Task: estimate the hybrid DFT (HSE06) result for In7GaP6As2 (Pm).
Answer: theoretical largest energy gap near the Fermi level 1.154 eV and theoretical E_LUMO − E_HOMO 1.154 eV

Q: What does hybrid DFT (HSE06) give for a neutral P_{Ga} center (site 1 of 2) in indium gallium aluminum phosphide (InGa2AlP4) (Amm2, #38) (vs. pure elements, 32 atoms/cell) (remark: doubtful: it includes the strain energy of another functional's geometry)?
A: The energy of formation is 3.2 eV.